According to PBEsol with the coupling to phonons, KSrHg<sub>2</sub> intermetallic (space group P4/mmm) has a Sommerfeld coefficient of 16.57 mJ/(mol K²).
According to PBEsol with the coupling to phonons, the barium strontium aluminum silicide BaSrAl<sub>2</sub>Si<sub>2</sub> (space group Pmm2) has a Sommerfeld coefficient of 12.78 mJ/(mol K²).
At the PBEsol with the coupling to phonons level, Ti<sub>2</sub>NH<sub>2</sub> (space group P-3m1) shows a Sommerfeld coefficient of 6.04 mJ/(mol K²).
According to PBEsol with the coupling to phonons, BaPdSb2 (space group Cmcm) has a Sommerfeld coefficient of 3.64 mJ/(mol K²).
According to PBEsol with the coupling to phonons, ThSbAs (space group I4/mmm) has a Sommerfeld coefficient of 2.80 mJ/(mol K²).
According to PBEsol with the coupling to phonons, the thorium ruthenium phosphide ThRu<sub>2</sub>P<sub>2</sub> (space group I4/mmm) has a Sommerfeld coefficient of 6.84 mJ/(mol K²).
According to PBEsol with the coupling to phonons, the yttrium gallium germanide Y<sub>4</sub>GaGe<sub>3</sub> (space group Pmm2) has a Sommerfeld coefficient of 13.61 mJ/(mol K²).
At the PBEsol with the coupling to phonons level, MnP-type WP (space group Pnma) shows a Sommerfeld coefficient of 2.71 mJ/(mol K²).